DFT (PBE) predicts that tetragonal Mn₃S₂Se (I4̄m2) (under biaxial strain of -3.6% in the (001) plane, other dimensions fixed) (remark: not the ground state) has a density of states within about 0.2 eV of the Fermi level of 0.557 states/eV per atom, a spin polarisation near the Fermi level of -35.21 %, a largest spin moment on one atom of 4.236 μB, an energy relative to the unstrained cell of 19.75 meV/atom and a mean in-plane stress, positive in tension of -3.421 GPa.

DFT-LDA predicts that Zr2TiVSi4 (Pmm2) has a density of states within about 0.2 eV of the Fermi level of 0.541 states/eV per atom.

DFT (PBEsol) predicts that monoclinic PtRu₂ (C2/m) has a density of states within about 0.2 eV of the Fermi level of 0.942 states/eV per atom.

DFT (PBEsol) predicts that GaAl3Sb4 (Pmm2) has a density of states within about 0.2 eV of the Fermi level of 0.614 states/eV per atom.

DFT (PBEsol) gives TaNbC (P3m1) (+1.5% biaxial strain in the (10-10) plane) (remark: doubtful: the k-mesh, or the interpolation on it, may be too coarse) a density of states within about 0.2 eV of the Fermi level of 0.282 states/eV per atom.

DFT (PBEsol) predicts that Ta3Sb (Pm-3n) has a density of states within about 0.2 eV of the Fermi level of 0.371 states/eV per atom.

AM05 gives orthorhombic HfWO₄ (Cmmm) a density of states within about 0.2 eV of the Fermi level of 0.737 states/eV per atom.

DFT (PBE) gives Mn2STe (P21/m) (-0.8% uniaxial strain along [001]) (remark: doubtful) a density of states within about 0.2 eV of the Fermi level of 0.092 states/eV per atom.